Calculated properties

formula	case	functional	remark	result
the reaction Al(N(CH3)2)2(dmap)* → Al(N(CH3)2)(dmap)* + N(CH3)2* on Al/Cu-terminated η2-CuAl(001) (axes b < c < a)	dmap: 1-dimethylamino-2-propoxide	harmonic transition-state theory on rev-vdW-DF2	this method missed its lab check on barriers	log10 of the forward rate constant in s⁻¹ at 200 °C 1.0; log10 of the forward rate constant in s⁻¹ at 300 °C 3.4; log10 of the forward rate constant in s⁻¹ at 400 °C 5.0; log10 of the reverse rate constant in s⁻¹ at 300 °C, per site at unit coverages 3.1; log10 of the reactive sticking coefficient at 300 °C 0.0
surface-fluorinated bixbyite In2O3(111) (F coverage: 3.4 atoms/nm²)	ligand transfer F* + Ga(NMe2)3 → NMe2* + GaF(NMe2)2, which hands NMe2 to a top In atom (originally bonded to 3 O and 3 F), 1.78 nm² slab cell	HSE06-D3(BJ)//r2SCAN+rVV10	not checked against measurements; its electronic state is in doubt	energy of the adsorbed products relative to the separated reactants, before desorption -1.32 eV
Ir(CH2CHCHCH2)Cp/N2H4 thermal ALD process for Ir on Ir(211)	doses: 10 Pa for 2 s then 100 Pa for 10 s, with 5 s purges	a mean-field microkinetic model on RPBE//rev-vdW-DF2 (worse than guessing on published processes)	this model missed its lab check; every site acts as a step edge in the model; the precursor already loosens a ligand as it lands; the model has no sink for the precursor's carbon, so any that stays limits growth; no growth of Ir, with solid C favoured; that may be false, as this functional puts deposition too far uphill	net Ir deposition per ALD cycle at 100 °C 0.00 atoms/nm²; net Ir deposition per ALD cycle at 200 °C 0.00 atoms/nm²
gas-phase dissociation Se(NEt2)(OH) → Se(NEt2) + OH	-	r2SCAN-D4//ωB97X-D3(BJ)	not checked against measurements	BDE(0 K) 2.44 eV
amorphous In-Zn oxide (In:Zn = 1:2)	H atom (of a hydroxyl; nearest O at 0.970 and 2.08 Å; its O has In at 2.17 Å (which has 6 O), In at 2.18 Å (6 O), Zn at 2.19 Å (4 O)) at an O vacancy holding two H (charge +2; as one H on metal and a hydroxyl; the missing O was bonded to 1 In and 3 Zn; nearest metals Zn at 1.7 Å, In at 1.9 Å, Zn at 2.2 Å, Zn at 2.7 Å and In at 3.3 Å)	HSE06 on r2SCAN geometries	such values missed their lab check, which had only other elements; a learned potential made the glass	nuclear quadrupole coupling constant C_Q of ²H 0.289 MHz; quadrupolar asymmetry parameter η_Q 0.04
(101) surface of α-cristobalite SiO2 with 4.9 Q³ silanols/nm²	band of the Si-O stretch of OH bonded to Hf and Si (mixed with the torsion of OH bonded to Si; 2 modes per cell) at the reacting site before the step Hf-O-H* + TiCl4 → Hf-O-TiCl3* + HCl (earlier: HfCl4 binds at O-H and loses Cl as HCl, then H2O replaces the grafted group's Cl with OH, releasing HCl (three times)), 1.6 nm² per periodic cell	r2SCAN+rVV10	such values missed their lab check in r2SCAN+rVV10	intensity-weighted mean harmonic frequency 843 cm^-1; harmonic wavenumber with deuterium substituted for hydrogen 761 cm^-1
amorphous multicomponent oxide with In, Ga and Zn cations in a mole ratio of 2:1:3	Ga atom (bonded to 4 O; 3.56 Å from the defect) at an O vacancy (charge +2; the missing O was bonded to 2 Ga and 1 Zn; nearest metals Ga at 1.4 Å, Zn at 2.2 Å, Ga at 2.5 Å, Zn at 2.7 Å and Zn at 2.8 Å)	r2SCAN	such values missed their lab check; a learned potential made the glass; includes a lasting rearrangement of the glass	⁷¹Ga C_Q 20.7 MHz; quadrupolar asymmetry parameter η_Q 0.41
amorphous multicomponent oxide with In, Ga and Zn cations in a mole ratio of 1:2:1	O atom (bonded to 2 Ga and 2 Zn; 2.56 Å from the defect) at interstitial H (charge -1; as a hydroxyl; nearest metals Ga at 2.2 Å, Zn at 2.4 Å, Zn at 2.5 Å, Ga at 2.5 Å and Zn at 2.6 Å)	LAK on r2SCAN geometries	such values missed their lab check; a learned potential made the glass; metals trap two of the electrons, and in HSE06 such forms are almost never as stable as charge +1; includes a lasting rearrangement of the glass	¹⁷O quadrupolar coupling constant C_Q 1.79 MHz
(100) face of cubic TaN carrying 1.3 adsorbed hydrogen atoms per nm², with no adsorbates beforehand	0.77 nm² slab cell	r2SCAN+rVV10	from a provisional projection; the starting surface has a lower form	mean ICOHP per H–Ta bond, added H with 1 Ta neighbours -4.01 eV; average H–Ta ICOBI of added H atoms coordinated to 1 Ta 0.74
amorphous La2Si2O7	reaction Si-O + H2S → Si-SH + H-O of one molecule with one Si-O bond, at one 1.65 Å bond picked for a low transition state, with the attacked Si bonded to 4 O, and the leaving O to 1 Si and 2 La at angles of 96° and 108° to the bond, in the product	r2SCAN+rVV10	a learned potential made the glass; other bonds change too; the molecule falls apart with no barrier; the attacked bond doesn't fully break	Bader charge on the attacked Si atom 3.17 e; net atomic charge of the leaving O from Bader analysis -1.52 e; Bader charge q of the S from the incoming molecule -0.62 e; atoms-in-molecules (AIM) net charge of the transferred hydrogen 0.68 e
COOH* dissociation to CO2* + H* on CO/Rh(211) with 5.6 CO species/nm²	slab cell with a surface area of 1.07 nm²	rev-vdW-DF2	this method missed its lab check on clean surfaces' barriers; the barrier may be too high, as the path starts above the reactants' lowest state; it binds differently on the clean surface	change in apparent activation energy relative to the clean surface, both measured from the gas phase 0.27 eV
otherwise H-covered Si(001)-2×1	band of the scissor of GeH2 bonded to two Ge (one mode per cell) at the reacting site after the step Ge2H6(g) → Ge2H5* + H* (at the two atoms of one dimer (bare Ge and bare Ge)), 2.4 nm² cell	PBEsol	not checked against measurements; the product may have lower forms	IR intensity per cell with the field normal to the surface 25 km/mol